DFT results

PBE+D3 predicts that NaH4BO4 [P21/c] (at 1 GPa) has a calculated Eg^dir of 5.250 eV.